Simulation summary

Within r²SCAN, Cu2 S4 Sn1 Zn1 (space group No. 40) (+1.6% uniaxial strain along [100]) is found to have a longest distance from S to its first shell of neighbours of 2.527 Å and a mean transverse strain of -0.563 %.
Br2 Hf1 S2 (space group No. 12) (+1.5% biaxial strain in the (001) plane) was studied in HSE06+D3, where its longest distance from S to its first shell of neighbours equals 2.047 Å and its strain normal to the (001) plane equals -0.584 %.
Within r²SCAN, Re1 S2 Se1 Sn1 Te1 (space group No. 8) (+3% biaxial strain in the (010) plane) is found to have a longest distance from S to its first shell of neighbours of 2.584 Å and a strain normal to the (010) plane of -0.719 %.
Within GGA-PBEsol, FeRh2S4 (space group P-1) (+1% uniaxial strain along [001]) is found to have a longest distance from S to its first shell of neighbours of 2.483 Å and a mean transverse strain of -0.236 %.
Within r²SCAN, La1 O1 S1 (space group No. 64) is found to have a longest distance from S to its first shell of neighbours of 2.093 Å.
Within r²SCAN, Ge4 S1 Se1 Sn4 Te6 (space group No. 2) (+1.2% biaxial strain in the (001) plane) is found to have a longest distance from S to its first shell of neighbours of 3.179 Å and a strain normal to the (001) plane of -0.610 %.
Within GGA-PBEsol, Pt3S3TeSe2 (space group Cm) (+1.6% biaxial strain in the (001) plane) is found to have a longest distance from S to its first shell of neighbours of 2.455 Å and a strain normal to the (001) plane of -0.142 %.
C16H10HgN4S4 (space group C2) (at 2 GPa) was studied in HSE06+D3, where its longest distance from S to its first shell of neighbours equals 1.718 Å and its change in volume equals -13.06 %.
Within r²SCAN, In3 S4 (space group No. 65) (-1% uniaxial strain along [010]) is found to have a longest distance from S to its first shell of neighbours of 2.741 Å and a mean transverse strain of 0.280 %.
C10H8N2S2 (space group No. 14) (at 2 GPa) was studied in HSE06+D3, where its longest distance from S to its first shell of neighbours equals 1.734 Å and its change in volume equals -11.85 %.
C10H4Bi2S2 (space group No. 14) (+2% biaxial strain in the (001) plane) was studied in r2SCAN+D3(BJ), where its longest distance from S to its first shell of neighbours equals 1.745 Å and its strain normal to the (001) plane equals -1.084 %.
Hf1 S3 (space group No. 11) (+3% uniaxial strain along [100]) was studied in HSE06+D3, where its longest distance from S to its first shell of neighbours equals 2.754 Å and its mean transverse strain equals -0.418 %.
Within r2SCAN+D3(BJ), C4H12F4O2S2Sn2 (space group No. 2) (at 3 GPa) is found to have a longest distance from S to its first shell of neighbours of 1.536 Å and a change in volume of -14.49 %.
Ba2 Ca1 Nb1 S6 (space group No. 12) (at 2 GPa) was studied in r²SCAN, where its longest distance from S to its first shell of neighbours equals 2.702 Å and its change in volume equals -3.560 %.
C5H4N2O3S2 (space group P-1) (at 1.5 GPa) was studied in r2SCAN+D3(BJ), where its longest distance from S to its first shell of neighbours equals 1.754 Å and its change in volume equals -6.494 %.
S (space group No. 63) (at 1.5 GPa) was studied in HSE06+D3, where its longest distance from S to its first shell of neighbours equals 1.859 Å and its change in volume equals -12.10 %.